ReZr7N8 [Fm-3m, no. 225] by GGA-PBEsol => shear modulus 162 GPa, Young's modulus 409 GPa
RhLa5Te4 [Pccm, no. 49], nonmagnetic calculation by r2SCAN+rVV10 => calculated VBM–CBM gap 0.00 eV